Computed values

## Ga₃AuLa₃Ge₂ (P31m, #157), Zn replacing Au (ZnAu), sublattice concentration 1/6
HSE06 results
remark: doubtful: the cells may differ in a second way, such as a distortion that only some of them made, so their differences needn't come from the stated change
density of electronic states g(E) within roughly 0.4 eV on either side of the Fermi level: 0.348 states/eV per atom

## Ru4Ir5 (I4/mmm), neutral Ir vacancy (next to 6 Ir and 6 Ru), 27-atom cell
PBEsol results
density of electronic states g(E) within roughly 0.4 eV on either side of the Fermi level: 0.983 states/eV per atom

## MoTaHf₂Si₂ (Pmc2₁, #26), Nb replacing Ta (NbTa), sublattice concentration 1/4
r2SCAN results
density of electronic states g(E) within roughly 0.4 eV on either side of the Fermi level: 0.274 states/eV per atom

## GaAg₂S₃ (Cc, #9)
r²SCAN+D4 results
density of electronic states g(E) within roughly 0.4 eV on either side of the Fermi level: 0.506 states/eV per atom

## r-Al₂Ti, Pd replacing Al (PdAl) (next to 8 Al and 4 Ti), sublattice concentration 1/16
HSE06 results
density of electronic states g(E) within roughly 0.4 eV on either side of the Fermi level: 0.336 states/eV per atom

## Sc₅S₇ (C2/m, #12), Se replacing S (SeS) (site 4 of 4), sublattice concentration 1/21
r2SCAN results
density of electronic states g(E) within roughly 0.4 eV on either side of the Fermi level: 0.244 states/eV per atom

## Nb3WSe8 (Cm)
rVV10 results
density of electronic states g(E) within roughly 0.4 eV on either side of the Fermi level: 0.602 states/eV per atom

## PdWV (P4/nmm, #129)
GAM results
density of electronic states g(E) within roughly 0.4 eV on either side of the Fermi level: 0.808 states/eV per atom